HSE06 hybrid DFT gives hexagonal BiSF (space group P6$_3$/mmc) a calculated minimum direct energy gap of 2.46 eV, a calculated SOC-corrected band gap of 1.38 eV and a calculated SOC-corrected minimum direct gap of 1.89 eV.

r2SCAN+rVV10 gives monoclinic C$_{18}$H$_{16}$ (space group P2$_1$/c) a calculated bandgap of 3.4 eV.

r2SCAN meta-GGA gives monoclinic Ti$_4$In$_5$Al$_2$ (space group P2/m) an Al-site V$_{zz}$ of -1.36 ×10²¹ V/m², an asymmetry parameter η of the Al EFG tensor of 0.45, a magnitude of e²qQ/h at the Al site of 4.84 MHz and a highest Al NQR frequency of 1.40 MHz.

r2SCAN+rVV10 predicts that trigonal GdDyCCl$_2$ (space group P3m1) has a M$_{tot}$ (excl. Dy 4f) of 7 μB per formula unit and a magnetisation without the dysprosium 4f contribution of 0.74 T.

r2SCAN meta-GGA gives orthorhombic Sr$_4$Pd$_3$Ge (space group Pmm2) a spectral position of the reflectivity minimum of 440 nm and a reflectivity at the bottom of the spectral dip of 36 %.

r2SCAN meta-GGA gives triclinic Fe$_2$Pd$_7$Pt$_2$ (space group P$\bar{1}$) a single-crystal elastic constant C45 of -9.4 GPa, a single-crystal elastic constant C46 of -8.9 GPa and a single-crystal elastic constant C56 of -8.3 GPa.

r2SCAN meta-GGA gives tetragonal U$_4$Al$_7$Si$_5$ (space group I4/mmm) a magnitude of the spin contribution to the uranium magnetic moment in the presence of SOC of 1.76 Bohr magnetons.

r2SCAN+U gives orthorhombic RbNa$_2$TiF$_6$ (space group Pnnm) a saturation magnetization of 0.077 T.

r2SCAN+rVV10 gives monoclinic Cs$_3$KSb$_2$O$_5$ (space group Cm) an energy spacing of the two uppermost valence bands of 0.29 eV.

r2SCAN meta-GGA gives TiAu4Al (space group Cmmm) a reflectance at 450 nm of 48 %, a reflectance at 550 nm of 51 %, a reflectance at 633 nm of 56 % and a reflectance at 650 nm of 56 %.

r2SCAN+rVV10 shifted to the HSE06 gap gives Rb2NaIrBr6 (space group P-3m1) a n(E ⊥ c) at 589 nm of 1.92 and a n (E ∥ c, λ = 589 nm) of 1.90.

r2SCAN meta-GGA gives orthorhombic NbVGa (space group Imma) a magnetization M of 0.0 μB/atom.